DFT results

- Ti2NbN3 (I4/mmm), (001) surface, 12.9 Å film: DFT-PBE mean nearest-neighbour distance 2.092 angstrom, geometric slab thickness excluding atomic radii 10.92 angstrom, shortest interatomic contact 2.010 angstrom
- C54 TiSi2 (Fddd), (001) surface, 6.4 Å film: DFT-PBE mean nearest-neighbour distance 2.543 angstrom, geometric slab thickness excluding atomic radii 4.326 angstrom, shortest interatomic contact 2.521 angstrom
- Sc3In2N5, (100) film, about 9 Å thick ({211} on the underlying cubic axes), with Al for the outermost Sc: DFT-PBEsol mean nearest-neighbour distance 2.021 angstrom, thickness between the outermost atoms 8.167 angstrom, dNN between a substituted site and the rest of the film 1.838 angstrom
- B1 YN(001) surface, 12.3 Å film: DFT-PBE mean nearest-neighbour distance 2.376 angstrom, geometric slab thickness excluding atomic radii 9.679 angstrom, shortest interatomic contact 2.347 angstrom
- MnCoPdNi(110) surface (Pmm2), 8.6 Å film: DFT-PBE mean nearest-neighbour distance 2.476 angstrom, geometric slab thickness excluding atomic radii 6.746 angstrom, shortest interatomic contact 2.408 angstrom
- Nb2SiC(110) surface (P4/mmm), 9.7 Å film: DFT-PBE mean nearest-neighbour distance 2.286 angstrom, geometric slab thickness excluding atomic radii 8.550 angstrom, shortest interatomic contact 2.069 angstrom
- Pt3Au(001) surface (C2/c), 9.1 Å film: DFT-PBEsol mean nearest-neighbour distance 2.746 angstrom, geometric slab thickness excluding atomic radii 7.171 angstrom, shortest interatomic contact 2.694 angstrom
- Nb2CN(10-10) surface (R-3m), 3.6 Å film: DFT-PBEsol mean nearest-neighbour distance 2.053 angstrom, geometric slab thickness excluding atomic radii 2.236 angstrom, shortest interatomic contact 1.990 angstrom
- TiVO4(010) surface (Cmmm), 6.6 Å film: DFT-PBE mean nearest-neighbour distance 1.851 angstrom, geometric slab thickness excluding atomic radii 5.905 angstrom, shortest interatomic contact 1.784 angstrom
- La2CuSi(110) surface (P4/mmm), 10.3 Å film: DFT-PBE mean nearest-neighbour distance 3.013 angstrom, geometric slab thickness excluding atomic radii 8.178 angstrom, shortest interatomic contact 2.948 angstrom
- BeZn2S2Se (P3m1), (11-20) surface, 5.6 Å film: DFT-r2SCAN mean nearest-neighbour distance 2.197 angstrom, geometric slab thickness excluding atomic radii 4.336 angstrom, shortest interatomic contact 2.054 angstrom
- Co4Pd (Immm), (010) surface, 7.1 Å film: DFT-PBE mean nearest-neighbour distance 2.424 angstrom, geometric slab thickness excluding atomic radii 5.368 angstrom, shortest interatomic contact 2.350 angstrom
- CuInSe2 (R3m), (11-20) surface, 8.2 Å film: DFT-PBEsol mean nearest-neighbour distance 2.416 angstrom, geometric slab thickness excluding atomic radii 6.666 angstrom, shortest interatomic contact 2.311 angstrom
- RbO3Cl(11-20) surface (R3m), 12.1 Å film: DFT-PBE mean nearest-neighbour distance 1.812 angstrom, geometric slab thickness excluding atomic radii 10.85 angstrom, shortest interatomic contact 1.514 angstrom
- IrPt(10-10) surface (R-3m), 5.5 Å film: DFT (LDA) mean nearest-neighbour distance 2.608 angstrom, geometric slab thickness excluding atomic radii 4.534 angstrom, shortest interatomic contact 2.581 angstrom
- Sb2AsS2 (C2/m), (110) surface, 3.7 Å film: DFT-PBEsol mean nearest-neighbour distance 2.443 angstrom, geometric slab thickness excluding atomic radii 3.858 angstrom, shortest interatomic contact 2.372 angstrom
- β-GaAlO3(110) surface, 8.7 Å film: DFT-PBEsol mean nearest-neighbour distance 1.793 angstrom, geometric slab thickness excluding atomic radii 7.988 angstrom, shortest interatomic contact 1.750 angstrom
- TiC, (001) film, about 13 Å thick, with Hf for the outermost Ti: DFT-PBEsol mean nearest-neighbour distance 2.134 angstrom, thickness between the outermost atoms 11.10 angstrom, dNN between a substituted site and the rest of the film 2.153 angstrom
- CoB (Pnma), (001) surface, 3.9 Å film: DFT-PBE mean nearest-neighbour distance 1.865 angstrom, geometric slab thickness excluding atomic radii 2.660 angstrom, shortest interatomic contact 1.737 angstrom
- RhPb2(101) surface (I4/mcm), 4.4 Å film: DFT-PBEsol mean nearest-neighbour distance 2.738 angstrom, geometric slab thickness excluding atomic radii 3.061 angstrom, shortest interatomic contact 2.727 angstrom
- Al, (110) film, about 7 Å thick, with In for the outermost Al: DFT-PBEsol mean nearest-neighbour distance 2.814 angstrom, thickness between the outermost atoms 6.321 angstrom, dNN between a substituted site and the rest of the film 3.028 angstrom
- rock-salt HfN(001) surface, 11.3 Å film: DFT-PBE mean nearest-neighbour distance 2.233 angstrom, geometric slab thickness excluding atomic radii 9.268 angstrom, shortest interatomic contact 2.175 angstrom
- WGeSi(110) surface (I4mm), 11.6 Å film: DFT-PBE mean nearest-neighbour distance 2.568 angstrom, geometric slab thickness excluding atomic radii 9.707 angstrom, shortest interatomic contact 2.497 angstrom
- Ti2VMoN2(100) surface (Imm2), 4.0 Å film: DFT-r2SCAN mean nearest-neighbour distance 1.977 angstrom, geometric slab thickness excluding atomic radii 2.569 angstrom, shortest interatomic contact 1.884 angstrom
- LaSO (Cmce), (110) surface, 13.4 Å film: DFT-r2SCAN mean nearest-neighbour distance 2.234 angstrom, geometric slab thickness excluding atomic radii 12.69 angstrom, shortest interatomic contact 2.097 angstrom
- wurtzite BP(10-10) surface (P6_3mc), 8.3 Å film: DFT-PBE mean nearest-neighbour distance 1.907 angstrom, geometric slab thickness excluding atomic radii 6.487 angstrom, shortest interatomic contact 1.832 angstrom
- BaZnAsF (P4/nmm), (100) surface, 6.3 Å film: DFT-PBEsol mean nearest-neighbour distance 2.488 angstrom, geometric slab thickness excluding atomic radii 4.533 angstrom, shortest interatomic contact 2.410 angstrom
- low cristobalite (SiO2), (001) surface plane, 5.3 Å film: DFT-r2SCAN mean nearest-neighbour distance 1.563 angstrom, geometric slab thickness excluding atomic radii 4.191 angstrom, shortest interatomic contact 1.515 angstrom
- FeCoSi4 (R-3m), (11-20) surface, 7.6 Å film: DFT-PBE (remark: doubtful) mean nearest-neighbour distance 2.312 angstrom, geometric slab thickness excluding atomic radii 5.947 angstrom, shortest interatomic contact 2.285 angstrom
- AlBN2(11-20) surface (R3m), 14.2 Å film: DFT-PBEsol mean nearest-neighbour distance 1.581 angstrom, geometric slab thickness excluding atomic radii 13.68 angstrom, shortest interatomic contact 1.452 angstrom
- hexagonal NiSe(10-10) surface, 9.5 Å film: DFT-r2SCAN mean nearest-neighbour distance 2.448 angstrom, geometric slab thickness excluding atomic radii 8.321 angstrom, shortest interatomic contact 2.437 angstrom
- InGa4Sb5 (R3m), (11-20) surface, 8.8 Å film: DFT-PBEsol mean nearest-neighbour distance 2.659 angstrom, geometric slab thickness excluding atomic radii 7.738 angstrom, shortest interatomic contact 2.628 angstrom